With r2SCAN meta-GGA, we obtain for Ag$_3$S$_2$Br$_2$ (C2/m) a DOS(E$_F$) of 0.31 per eV per atom.
Calculations on Ba$_3$AsN (C2/m) with r2SCAN+rVV10 yield an average Ba Bader charge of 1.23 e, an average As Bader charge of -1.93 e and an average N Bader charge of -1.77 e.
With r2SCAN meta-GGA, we obtain for BaPtIn$_3$ (P4/nmm) a real part of the dielectric constant at a wavelength of 633 nm of -6.3 and an imaginary part of the dielectric function at 633 nm of 19.
With r2SCAN+rVV10, we obtain for Sr$_8$PdGa$_2$ (C2/m) a shortest Sr–Pd distance of 3.01 Å and a shortest Sr–Ga distance of 3.22 Å.
With HSE06 hybrid DFT, we obtain for K₃TbGe₃O₈(OH)₂ (Pnma, No. 62) (remark: 4f levels left out) a calculated band gap of 5.61 eV.
Calculations on ScIrGa$_5$ (P4/mmm) with r2SCAN meta-GGA yield an orbital-resolved DOS at E$_F$ for Sc 3d (eV⁻¹ per Sc atom) of 0.44, an orbital-resolved DOS at E$_F$ for Ir 5d (eV⁻¹ per Ir atom) of 0.32, an orbital-resolved DOS at E$_F$ for Ga 4s (eV⁻¹ per Ga atom) of 0.049 and an orbital-resolved DOS at E$_F$ for Ga 4p (eV⁻¹ per Ga atom) of 0.19.
Calculations on Y$_4$Pd$_5$Pt (C2/m) with r2SCAN meta-GGA yield a number of electrons in occupied 4d states per Y atom of 1.9, an occupied Y 4d band center relative to the Fermi level of -2.62 eV, a number of electrons in occupied 4d states per Pd atom of 9.3, an occupied Pd 4d band center relative to the Fermi level of -3.33 eV, a number of electrons in occupied 5d states per Pt atom of 9.1 and an occupied Pt 5d band center relative to the Fermi level of -3.13 eV.
Calculations on PdAu$_2$Ga$_2$ (C2/m) with r2SCAN meta-GGA yield an elastic constant C$_{44}$ of 51.0 GPa, an elastic constant C$_{55}$ of 42.3 GPa, an elastic constant C$_{66}$ of 39.8 GPa, an elastic constant C$_{15}$ of 0.5 GPa, an elastic constant C$_{25}$ of -3.0 GPa and an elastic constant C$_{35}$ of -0.4 GPa.
Calculations on Bi$_6$MgNb$_3$O$_{18}$ (P1) with r2SCAN meta-GGA yield a total magnetic moment per atom of 0.04 μB/atom.
With r2SCAN meta-GGA, we obtain for Nb$_3$PdCu (I4mm) an interband imaginary permittivity ε″ at 3 eV of 22 and an interband imaginary permittivity ε″ at 5 eV of 12.
Calculations on La$_6$RuRh$_2$Pd (R3) with r2SCAN meta-GGA (remark: metallic, and in good metals electrons carry most of the heat) yield a bulk-to-shear modulus ratio of 2.97, a longitudinal wave velocity of 3.12 km/s, a shear wave velocity of 1.50 km/s, a Debye-averaged speed of sound of 1.69 km/s, a T$_{Debye}$ of 162 K and a minimum lattice contribution to the thermal conductivity of 0.35 W m⁻¹ K⁻¹.
With r2SCAN meta-GGA, we obtain for HfSnAs$_2$ (P-6m2) a V$_{zz}$(Hf) of -9.57 ×10²¹ V/m², a hafnium electric field gradient (EFG) asymmetry parameter of 0.00, a Hf quadrupolar coupling constant C$_Q$ (absolute value) of 780 MHz, a highest ν$_{NQR}$(Hf) of 167 MHz, a V$_{zz}$(Sn) of -1.74 ×10²¹ V/m² and a tin electric field gradient (EFG) asymmetry parameter of 0.00.
With r2SCAN meta-GGA, we obtain for LaRhIn5 (P4/mmm) a modulus of rigidity (G) of 41.3 GPa, a Young modulus of 104 GPa, a Poisson's ratio (μ) of 0.26, a density ρ of 8.01 g/cm³, a bulk modulus of 72.8 GPa and a universal anisotropy index (5G_V/G$_R$ + K$_V$/K$_R$ − 6) of 0.04.
With r2SCAN+U shifted to the HSE06 gap, we obtain for paraelectric hexagonal YMnO3 (P63/mmc) a n$_o$(589 nm) of 2.29 and a refractive index along the c axis at 589 nm of 2.18. In experiments on YMnO3 (hexagonal, P63cm), the refractive index is 4 (far infrared, 15 to 50 cm-1, far-infrared transmission).
Calculations on Co$_4$Ni$_{15}$Zn (P4/mmm) with r2SCAN meta-GGA yield a DOS(E$_F$) of 0.91 per eV per atom.
Calculations on Re$_2$O$_4$Cl$_5$ (P1) with r2SCAN+rVV10 yield a K$_0$ of 13 GPa.